DFT results

| Compound | Symmetry | System | Functional | Remark | Result |
|---|---|---|---|---|---|
| tetragonal Au8In | I4/mmm | [110] axis strained by -2.25%, remaining dimensions unchanged | r²SCAN | - | mean NN distance 2.889 Å; d_min(In–first shell) 2.891 Å; distance from indium to the furthest atom in its first coordination sphere 2.946 Å |
| rhombohedral CdHg3Se4 | R3m | - | r²SCAN | - | bulk modulus K 50 GPa |
| hexagonal Laves phase Mn2Co3Ge | - | - | GGA-PBEsol | - | bulk modulus K 164 GPa |
| orthorhombic In3Ga3AsSb5 | Pmm2 | - | PBEsol+SOC | - | theoretical energy gap 0.00 eV |
| thortveitite (Sc2Si2O7) | C2/m | - | DFT-LDA | - | ΔHf -3.57 eV atom⁻¹ |
| HfAuCuIn | F-43m | - | r²SCAN | - | bulk modulus K 142 GPa |
| tetragonal MgMnCu4Zn2 | P4/mmm | (100)-plane biaxial strain: +1.5% | r²SCAN | - | magnetic moment per atom 0.00 μ_B/atom |
| trigonal Bi2SiN2O2 | P-3m1 | - | GW (G0W0@r²SCAN) | - | theoretical minimum direct energy gap 2.099 eV; median energy of optical transitions 5.714 eV |
| trigonal PbZn7O8 | P3m1 | (0001) plane strained biaxially by +4.5%, remaining dimensions unchanged | r²SCAN | - | mh* (harmonic average over directions) 1.953 m₀; E_strain 41.67 meV atom⁻¹; average of the two in-plane principal stresses (tension taken as positive) 10.51 GPa |
| triclinic Pb2SnSi3C6 | P1 | - | SevenNet-l3i5 (machine-learned potential) | - | Hill-averaged shear modulus GH 33.82 GPa; E_Hill 91.56 GPa; isotropic Poisson ratio (VRH) 0.354; longitudinal sound speed in the polycrystalline material 4.788 km/s; aggregate shear-wave velocity VS 2.278 km/s; ΘD (elastic) 311.9 K |
| orthorhombic Li9BiSb2 | Immm | (001)-plane biaxial strain: +1.5% | HSE | doubtful: the step to a band edge, which was taken from another method's bands, may not hold here | theoretical energy gap 0.99 eV |
| cubic NiCuGaAl | F-43m | - | GGA-PBEsol | - | frequency of the lowest Γ-point optical mode (negative values denote imaginary frequencies) 134.6 cm-1 |